DFT (PBEsol) run on Mg4IrPtIn2 (space group P-6m2), (11-20) face, 9.2 Å film (remark: doubtful) finished: density of states N(E) averaged over approximately EF ± 0.2 eV = 0.515 states/eV per atom
DFT (PBEsol) run on Sc4Pt2Ag (space group R-3m) finished: density of states N(E) averaged over approximately EF ± 0.2 eV = 0.819 states/eV per atom, shear modulus (VRH average) = 29.48 GPa, VRH-averaged elastic modulus E = 81.22 GPa, elastic stiffness constant C11 = 146.5 GPa, elastic stiffness constant C12 = 107.5 GPa, elastic stiffness constant C13 = 81.86 GPa
hybrid DFT (HSE06) run on Ti8Al (space group I4/mmm), (001) face, 3.9 Å film finished: density of states N(E) averaged over approximately EF ± 0.2 eV = 0.804 states/eV per atom
DFT (PBEsol) run on Fe6Co (space group I4/mmm), (110) face, 9.9 Å film finished: density of states N(E) averaged over approximately EF ± 0.2 eV = 1.018 states/eV per atom, DOS spin polarization near EF = 6.84 %, largest local magnetic moment (spin contribution) = 2.729 μB
HSE12s run on ordered TiIn0.8Al0.2 (space group P4/mmm) finished: density of states N(E) averaged over approximately EF ± 0.2 eV = 0.492 states/eV per atom
DFT-LDA run on Rh3Cu4 (space group I4/mmm), (110) face, 9.4 Å film finished: density of states N(E) averaged over approximately EF ± 0.2 eV = 1.319 states/eV per atom
hybrid DFT (HSE06) run on Mo3IrPt2 (space group P2/m), (100) face, 9.7 Å film finished: density of states N(E) averaged over approximately EF ± 0.2 eV = 0.662 states/eV per atom
DFT (PBEsol) run on Sr2NiGe (space group R3m), (11-20) surface, 8.4 Å film finished: density of states N(E) averaged over approximately EF ± 0.2 eV = 0.885 states/eV per atom
DFT (r2SCAN) run on TiAu2Zn2 (space group Cmcm), (110) surface, 8.2 Å film finished: density of states N(E) averaged over approximately EF ± 0.2 eV = 0.663 states/eV per atom
DFT (PBEsol) run on Sr3AgIn, (001) film, about 11 Å thick ({110} on the underlying tetragonal axes), with Sn for the outermost In (remark: doubtful) finished: density of states N(E) averaged over approximately EF ± 0.2 eV = 0.746 states/eV per atom
DFT (r2SCAN) run on Hf2NbGe (space group P4/mmm) finished: density of states N(E) averaged over approximately EF ± 0.2 eV = 0.689 states/eV per atom, average vF = 3.660 10⁵ m/s
DFT (PBEsol) run on HfRhCoGa (space group F-43m) finished: density of states N(E) averaged over approximately EF ± 0.2 eV = 0.534 states/eV per atom, average vF = 3.558 10⁵ m/s, DOS spin polarization near EF = 26.09 %, shear modulus (VRH average) = 58.49 GPa, VRH-averaged elastic modulus E = 159.5 GPa, elastic stiffness constant C11 = 236.7 GPa
DFT (r2SCAN) run on PdAl2, (110) film, about 15 Å thick, with Si for the outermost Al finished: density of states N(E) averaged over approximately EF ± 0.2 eV = 0.444 states/eV per atom
DFT (PBEsol) run on NbSn (space group Cmcm), (001) face, 4.4 Å film finished: density of states N(E) averaged over approximately EF ± 0.2 eV = 1.039 states/eV per atom
EV93 run on ordered In0.6Ga0.4Te (space group C2/m), (100) face, 10.9 Å film (remark: doubtful) finished: density of states N(E) averaged over approximately EF ± 0.2 eV = 0.228 states/eV per atom
r2SCAN+SOC run on Sc3Pt2In (space group P4/mmm), (101) face, 6.3 Å film (remark: doubtful) finished: density of states N(E) averaged over approximately EF ± 0.2 eV = 0.889 states/eV per atom
hybrid DFT (HSE06) run on ordered ZrIn0.5Al0.5 (space group P4/mmm) finished: density of states N(E) averaged over approximately EF ± 0.2 eV = 0.551 states/eV per atom, average vF = 4.859 10⁵ m/s
PBEsol+SOC run on Sr2Ir, (110) film, about 8 Å thick finished: density of states N(E) averaged over approximately EF ± 0.2 eV = 0.891 states/eV per atom
BLYP run on V5Ge (space group Cmmm), (100) face, 10.3 Å film finished: density of states N(E) averaged over approximately EF ± 0.2 eV = 1.109 states/eV per atom
r2SCAN+SOC run on Pd7BiTe2 (space group I4/mmm), (100) face, 8.7 Å film finished: density of states N(E) averaged over approximately EF ± 0.2 eV = 0.483 states/eV per atom
hybrid DFT (HSE06) run on MnFeCoNi (space group P3m1), (11-20) face, 3.7 Å film finished: density of states N(E) averaged over approximately EF ± 0.2 eV = 0.186 states/eV per atom, DOS spin polarization near EF = 35.73 %, largest local magnetic moment (spin contribution) = 4.209 μB
DFT (PBEsol) run on Ni8SnAs2 (space group P-1), (001) face, 12.0 Å film finished: density of states N(E) averaged over approximately EF ± 0.2 eV = 0.791 states/eV per atom
DFT (PBEsol) run on Ni5GeAs2, (001) film, about 11 Å thick (on the ordered crystal's own axes) finished: density of states N(E) averaged over approximately EF ± 0.2 eV = 0.608 states/eV per atom
LDA (VWN) run on Zr2NbIn (space group P4/mmm), (110) face, 7.5 Å film finished: density of states N(E) averaged over approximately EF ± 0.2 eV = 1.190 states/eV per atom
DFT-LDA run on MgZrSb2 (space group P-3m1) finished: density of states N(E) averaged over approximately EF ± 0.2 eV = 0.341 states/eV per atom, average vF = 5.385 10⁵ m/s
hybrid DFT (HSE06) run on Sc4Ru2PdGa (space group R-3m), (11-20) face, 11.4 Å film finished: density of states N(E) averaged over approximately EF ± 0.2 eV = 0.485 states/eV per atom
hybrid DFT (HSE06) run on YIrSn (space group Pnma), (001) face, 8.0 Å film (remark: doubtful) finished: density of states N(E) averaged over approximately EF ± 0.2 eV = 0.479 states/eV per atom
optPBE-vdW run on CaScNi2Al4 (space group Amm2) finished: density of states N(E) averaged over approximately EF ± 0.2 eV = 0.529 states/eV per atom
BEEF-vdW run on MnCoPt2Ni2 (space group P2/m), (001) face, 12.7 Å film finished: density of states N(E) averaged over approximately EF ± 0.2 eV = 0.836 states/eV per atom, DOS spin polarization near EF = -31.29 %, largest local magnetic moment (spin contribution) = 3.533 μB
hybrid DFT (HSE06) run on TiTa2Ge6 (space group C222), (001) surface, 13.5 Å film finished: density of states N(E) averaged over approximately EF ± 0.2 eV = 0.529 states/eV per atom
WC run on MgHf2Ir3 (space group P4/mmm), (101) face, 9.0 Å film finished: density of states N(E) averaged over approximately EF ± 0.2 eV = 0.512 states/eV per atom
DFT (PBEsol) run on La3P2S (space group P-3m1), (11-20) face, 6.3 Å film finished: density of states N(E) averaged over approximately EF ± 0.2 eV = 0.465 states/eV per atom